Si1 Sn2 Zr5 in Cmcm, #63, interstitial He atom (Heᵢ) by r2SCAN -> interstitial helium binding energy -1.81 eV, relaxation volume of one He interstitial 4.8 Å³, change in the cell's net magnetic moment due to a single helium interstitial 0.00 Bohr magnetons
Cu Σ5(210) grain boundary with two B atoms by PBE -> grain boundary energy per unit area -0.579 J/m2, energy of segregation -1.37 eV per solute, segregation energy of the most weakly bound segregant -1.42 eV, GB expansion 0.564 Å
(112)-oriented In1 P1 S4 surface in I4̄, #82 by r2SCAN+rVV10 -> surface energy 0.49 J/m2
Ta Σ5(310) with B by PBE -> grain boundary energy per unit area 0.167 J/m2, segregation energy of the most weakly bound segregant -2.68 eV, GB expansion 0.349 Å
(110)-oriented L12 La₃In surface in Pm3̄m, #221 by PBE -> work function 2.80 eV
I3 P1 Zn3 in Pm, #6 by derived from our DFT code (HSE06), and from the study of doping limits (r2SCAN+rVV10, against HSE06's band edges) -> energy difference between the n-type and p-type doping limits 1.94 eV
Al2As2O7 in Cm, no spin by r2SCAN -> E_form -2.03 eV atom⁻¹
RaAu2 in P6/mmm by PBE -> net magnetization 0.00 μB per atom
20 µm, 4×10¹⁵ cm⁻³ doped 3C-AlGa₃N₄ drift region by PBEsol -> ΔE vs. binaries 11.9 meV atom⁻¹
Dy1 Ga2 in P6/mmm, #191 by r2SCAN -> density ρ 8.10 g/cm3, signed distance to the hull of all other phases (positive above) -82 meV atom⁻¹, density of states at the Fermi level 0.35 per eV per atom
Pt₃Re/Os(0001) (ε = −1.5%, T = 25 °C, p = 10000 Pa) by VASP (RPBE) (remark: counted from water less hydrogen) -> ΔE(O*) 0.61 eV
Mg3 Sc1 in P4/nmm, #129 by r2SCAN -> E_form -0.02 eV atom⁻¹